{"formula": "Ir(111) with one fcc-bound O atom per four top-layer Ir atoms (2×2 periodicity)", "case": "C atom (in C4H10Al; bonded to 2 H, C and Al, and to Ir of the surface) of reacted AlEt3 (split into C4H10Al (on Ir and O) and C2H5 (on O)), coverage = 0.98/nm2", "xc": "RPBE ΔSCF on r²SCAN+rVV10 geometries", "remark": "its lab check passed, but had no case like this; other products may be lower", "core-level C 1s binding energy (from the Fermi level, calibrated to one measured line) [eV]": 283.83}
{"formula": "fluorinated m-HfO2(-111) at a coverage of 18.3 F atoms nm⁻²", "case": "C atom (bonded to 3 H and C; one of 2 alike) of intact adsorbed iPrOH, coverage = 0.76/nm2", "xc": "PBEsol ΔSCF on r²SCAN+rVV10 geometries", "remark": "its lab check passed, but had no case like this; the surface is metastable, as it has a lower form; a bond of the surface opens", "core-level C 1s binding energy (from the vacuum level of the adsorbate-free surface, calibrated to one measured line) [eV]": 291.00}
{"formula": "Si3N4 (amorphous, 4.3 NH2 + 4.3 NH per nm²)", "case": "C atom (in CO2; bonded to 2 O, and to N of the surface) of reacted CO2 (turned into CH2NO2 (with NH2 from the slab, on Si)), coverage = 0.86/nm2", "xc": "HSE06 ΔSCF on r²SCAN+rVV10 geometries", "remark": "its lab check passed, but had no case like this; one small patch, and a learned potential made the glass; the surface is metastable, as it has a lower form; other products may be lower; less sure, as electrons probably drifted into a level that the hole pulls down", "core-level C 1s binding energy (from the vacuum level of the adsorbate-free surface, calibrated to one measured line) [eV]": 294.41}
{"formula": "α-cristobalite SiO2(101) slab with single (Q3) silanols at a coverage of 4.9 nm⁻²", "case": "C atom (in C7H9Ru; bonded to 3 H and C) of the adsorbed product of the step O-H* + Ru(EtCp)(dmpd) → O-Ru(EtCp)* + Hdmpd (dmpd = 2,4-dimethylpentadienyl), coverage = 0.61/nm2", "xc": "r²SCAN ΔSCF on r²SCAN+rVV10 geometries", "remark": "its lab check passed, but had no case like this; the product may have lower forms", "core-level C 1s binding energy (from the vacuum level of the adsorbate-free surface, calibrated to one measured line) [eV]": 290.15}
{"formula": "pristine Ru(0001)", "case": "C atom (in C10H9Ru; bonded to H and 2 C, and to 2 Ru of the surface; one of 2 alike) of reacted RuCp2 (split into C10H9Ru (on Ru) and H (on Ru)), coverage = 0.99/nm2", "xc": "RPBE ΔSCF on r²SCAN+rVV10 geometries", "remark": "its lab check passed, but had no case like this; other products may be lower", "core-level C 1s binding energy (from the Fermi level, calibrated to one measured line) [eV]": 284.59}
{"formula": "dimerized Si(100) (2×1) fully covered by OH/H pairs, one per dimer, with the OH groups in line along one side of the row", "case": "C atom (in a molecule with no bond to the surface; bonded to 3 H and C) of intact adsorbed EtOH, coverage = 0.85/nm2", "xc": "r²SCAN ΔSCF on r²SCAN+rVV10 geometries", "core-level C 1s binding energy (from the vacuum level of the adsorbate-free surface, calibrated to one measured line) [eV]": 289.50}
{"formula": "gaseous tris(methylcyclopentadienyl)yttrium (Y(MeCp)3)", "case": "C atom (bonded to 3 C and Y; one of 3 alike), molecule in isolation", "xc": "RPBE ΔSCF on r²SCAN+rVV10 geometries", "remark": "its lab check passed, but lacked some of these elements", "core-level C 1s binding energy (from the vacuum level, calibrated to one measured line) [eV]": 289.62, "core-level C 1s binding-energy shift (relative to C bonded to 4 H in gaseous CH4) [eV]": -1.22}
{"formula": "pristine Mo(110)", "case": "C atom (in C5H15N2Si; bonded to 3 H and N; C-N 1.47 Å; one of 2 alike) of reacted SiMe2(NMe2)2 (split into C5H15N2Si (on Mo) and CH3 (on Mo)), coverage = 0.89/nm2", "xc": "PBEsol ΔSCF on r²SCAN+rVV10 geometries", "remark": "its lab check passed, but had no case like this; other products may be lower", "core-level C 1s binding energy (from the Fermi level, calibrated to one measured line) [eV]": 285.63}